O-vacancy–H complex near the interface of Al-doped HfO2/SiO2 on Si(001), 0.5 Å into the amorphous SiO2 from interface 2, the first interface of SiO2 with HfO2 by TASK (remark: one site in one model; one charge is only metastable; the passivant doesn't stay bonded at the defect; the same calculation in HSE06 missed its lab check) => (0/-1) charge transition level above the Si VBM -0.92 eV